Simulation summary

disordered RuO₂ on Ru(0001) with an OH density of 3.8 nm⁻² (ruthenium native-oxide model), H2O adsorbed on a full inhibitor layer of (dimethylamino)trimethylsilane (bound by SiMe3(NMe2) + H* → SiC3H9* + C2H7N; 2.5 per nm²), 1.57 nm² supercell, gas pressure 10 Pa; transition-state theory on rev-vdW-DF2//r2SCAN+rVV10 (remark: r2SCAN+rVV10 missed its lab check on layers' densities and losses; its electronic state is in doubt; one patch of a glass that a learned potential made); log10 θ_eq of the intact molecule at 250 °C, neglecting reactions: -6.0
clean (100)-oriented TiN surface, reaction [CH3O3S]* + MoCl5 → Cl* + [CH3O3S]MoCl4* at a full inhibitor layer of methanesulfonic acid (bound by MeSO3H → CH3SO3* + ½ H2; 5.6 per nm²), 1.78 nm² supercell, gas pressure 10 Pa; transition-state theory on optB88-vdW//r2SCAN+rVV10 (remark: not checked against measurements; from a constrained structure, not a true saddle; with estimated vibrations); log10 of the reactive uptake coefficient at 400 °C: -34.2
(001)-oriented monoclinic HfO₂ with an aminated surface of 3.8 NH₂ bridges and 3.8 OH bridges per nm², HfCl4 adsorbed, surface cell area 1.06 nm²; transition-state theory on HSE06-D3(BJ)//r2SCAN+rVV10 (remark: not checked against measurements; the slab has a lower form); k_B T² d ln k_des/dT for molecular desorption at 250 °C: 2.54 eV; log10 of the rate coefficient for molecular desorption in s⁻¹ at 150 °C: -12.9; log10 of the rate coefficient for molecular desorption in s⁻¹ at 250 °C: -7.1; log10 of the rate coefficient for molecular desorption in s⁻¹ at 350 °C: -3.2; log10 of the rate coefficient for molecular desorption in s⁻¹ at 450 °C: -0.3
bare Cu(111), reaction HfCp2Me2 → HfC11H13* + CH3* (HfCp2Me2 = bis(cyclopentadienyl)dimethylhafnium) at a full inhibitor layer of acetic acid (bound by AcOH → C2H3O2* + ½ H2; 6.7 per nm²), less one molecule per cell,, 1.48 nm² cell; rev-vdW-DF2//r2SCAN+rVV10 (remark: not checked against measurements; the inhibitors move aside, over an unknown barrier); reaction energy before product desorption, relative to the separated reactants: -0.43 eV
methyl-functionalized amorphous SiO₂ (model of SiOCH) with 2.8 Si-CH₃/nm² and 1.4 OH/nm², bis(ethylcyclopentadienyl)ruthenium adsorbed on a full inhibitor layer of (3-aminopropyl)triethoxysilane (bound by APTES + H* → SiC7H18NO2* + C2H6O; 0.7 per nm²), 1.45 nm² supercell, gas pressure 10 Pa; transition-state theory on HSE06-D3(BJ)//r2SCAN+rVV10 (remark: not checked against measurements; one patch of a glass that a learned potential made; the slab may have a lower form; with estimated vibrations); log10 θ_eq of the intact molecule at 250 °C, neglecting reactions: -6.3
bare Ru(0001) surface, reaction Ru(tmm)(CO)3 → Ru(tmm)(CO)2* + CO* (Ru(tmm)(CO)3 = tricarbonyl(trimethylenemethane)ruthenium) at a full inhibitor layer of benzenethiol (bound by PhSH → C6H5S* + ½ H2; 1.9 per nm²), surface cell area 1.57 nm²; optB88-vdW//r2SCAN+rVV10 (remark: not checked against measurements; the inhibitors move aside, over an unknown barrier); reaction energy before product desorption, relative to the separated reactants: -0.42 eV
β-Si3N4(0001) with 6.0 OH and 6.0 NH per nm², carrying the product of O-H* + Ru(EtCp)(NC4H4) → O-Ru(EtCp)* + pyrrole, reaction Ru(EtCp)* + H2 → RuH(EtCp)* + H* (with that H on an atom that held the fragment), 1.50 nm² cell, gas at 10 Pa; transition-state theory on optB88-vdW//r2SCAN+rVV10 (remark: not checked against measurements; the product can fall back, so it assumes a further step that takes 1 s; the slab has a lower form); base-10 logarithm of the per-site net rate in s⁻¹ at 150 °C, assuming no competing reactions: -12.3; base-10 logarithm of the per-site net rate in s⁻¹ at 250 °C, assuming no competing reactions: -12.1; base-10 logarithm of the per-site net rate in s⁻¹ at 350 °C, assuming no competing reactions: -11.9; base-10 logarithm of the per-site net rate in s⁻¹ at 450 °C, assuming no competing reactions: -11.8
bare W(110) surface, HfCl4 adsorbed on a full inhibitor layer of 1,2-ethanedithiol (bound by ethanedithiol → C2H5S2* + ½ H2; 3.4 per nm²), less one molecule per cell,, surface cell area 1.48 nm²; optB88-vdW//r2SCAN+rVV10 (remark: not checked against measurements); non-dissociative adsorption energy (negative if bound): -2.30 eV
bare Pt(111) surface, reaction C4H9S* + H2O → BuSH + OH* at a full inhibitor layer of butanethiol (bound by BuSH → C4H9S* + ½ H2; 5.4 per nm²), 1.67 nm² supercell, gas pressure 10 Pa; transition-state theory on optB88-vdW//r2SCAN+rVV10 (remark: r2SCAN+rVV10 missed its lab check on layers' densities and losses; the reference surface relaxed to a lower form); Arrhenius activation energy of the reaction from the adsorbed state at 250 °C: 1.70 eV; log10 of the first-order rate constant for reaction of the adsorbed species, in s⁻¹, at 250 °C: -4.3; log10(k_rev/s⁻¹) at 250 °C: 12.9; log10 of the reactive uptake coefficient at 250 °C: -18.8
amorphous MoO3 with 4.1 OH per nm² (a model of molybdenum's native oxide), carrying the product of Ru(dmbd)(CO)3 → Ru(dmbd)(CO)2* + CO, H2 adsorbed, 1.46 nm² supercell, gas pressure 10 Pa; transition-state theory on HSE06-D3(BJ)//r2SCAN+rVV10 (remark: not checked against measurements; one patch of a glass that a learned potential made; the precursor's own reaction is doubtful); log10 θ_eq of the intact molecule at 250 °C, neglecting reactions: -8.6
amorphous Al₂O₃ with 7.2 OH per 100 Å² of surface, reaction C5H7O2* + H2O → Hacac + OH* at a full inhibitor layer of acetylacetone (enol) (bound by Hacac + OH* → C5H7O2* + H2O; 3.6 per nm²), surface cell area 1.11 nm²; ωB97M-V//r2SCAN+rVV10 (remark: r2SCAN+rVV10 missed its lab check on layers' densities and losses; one patch of a glass that a learned potential made; the slab has a lower form); ΔE, separated reactants → separated products: 0.52 eV
bare Mo(110) versus hydroxylated wurtzite ZnO(0001), with 5.6 bridging OH per nm², initial uptake of Mo(CO)6 with no inhibitor, precursor at 10 Pa; transition-state theory on r2SCAN+rVV10 (no better than guessing on published processes) (remark: this method missed its lab check on sticking probabilities; first steps on ideal surfaces, not a film's selectivity; the limits are for a further step that takes 1 s or no time; this approach missed its lab check on selectivity; uptake on Mo(110) may be too high); minimum log10 ratio of the uptake rate on Mo(110) to that on ZnO at 250 °C: 2.9; minimum log10 ratio of the uptake rate on Mo(110) to that on ZnO at 350 °C: 3.2; log10(uptake rate on Mo(110) / uptake rate on ZnO) at 250 °C, upper limit: 6.0; log10(uptake rate on Mo(110) / uptake rate on ZnO) at 350 °C, upper limit: 7.2